DFT results

Q: What does HSE06 give for Sn on Zn's site with added H near the interface of amorphous Al2O3 on amorphous InGaZn4O7 (6.8 Å into the amorphous InGaZn4O7 from interface 1) (remark: one site in one model; the glass itself may hold the carrier; this method missed its lab check)?
A: The +3/+1 trap level above the valence band edge of amorphous InGaZn4O7 is 2.39 eV.

Task: estimate the TASK result for substitutional N on an O site with added H near the amorphous HfO2/amorphous InGaZn4O7 interface (2.7 Å into the amorphous InGaZn4O7 from interface 1) (remark: one site in one model; a metastable level in HSE06; the glass itself may hold the carrier; the passivant doesn't stay bonded at the defect; includes a wider rearrangement of the stack; its depth differs with its charge; the same calculation in HSE06 missed its lab check).
Answer: +3/+2 trap level above the valence band edge of amorphous InGaZn4O7 1.53 eV